Simulation summary

Calculations on KLaVWO6 (10-17) (R-3) with DFT (r2SCAN) yield an E_surf of 1.23 J/m².

Calculations on Ta5Re2Os8Al5 (101) (I4/m) with DFT (r2SCAN) yield an E_surf of 3.40 J/m².

With DFT (r2SCAN), we obtain for the (010) surface of Th2Mn2In (Cmmm) an E_surf of 1.09 J/m².

Calculations on CaB2O4 (010) (P21/c) with DFT (r2SCAN) yield an E_surf of 0.96 J/m².

Calculations on ZrTi3CrMn3Fe4 (11-2) (Cm) with DFT (r2SCAN) yield an E_surf of 2.38 J/m².

Calculations on Ni6Ga3GeAs2 (001) (Pmn21) (no spin) with DFT (r2SCAN) yield an E_surf of 1.47 J/m².

Calculations on TiVMnC (001) (I4mm) with DFT (r2SCAN) yield an E_surf of 2.13 J/m².

Calculations on ZrFe3Co8Al4 (110) (Pm-3m) with DFT (r2SCAN) yield an E_surf of 2.35 J/m².

With DFT (r2SCAN), we obtain for Cu3MnGa2Se6 (131) (Fdd2) an E_surf of 0.52 J/m².

Calculations on the (2-1-12) surface of Be6Al2O9 (P-31m) with DFT (r2SCAN) yield an E_surf of 1.76 J/m².

Calculations on the (20-1) surface of BiGaCl6 (Cm) with r²SCAN+rVV10 yield an E_surf of 0.19 J/m².

Calculations on CdAs (111) (Pbca) with DFT (r2SCAN) yield an E_surf of 0.50 J/m².